DFT results

hcp magnesium (P6$_3$/mmc) | LDA (VWN) (remark: doubtful) | ⟨v$_F$⟩ 9.578 10⁵ m/s
LiInTe2 (P4/mmm) | DFT (PBEsol) (remark: doubtful) | electronic DOS in a window of about ±0.4 eV centered on the Fermi energy 0.463 states/eV per atom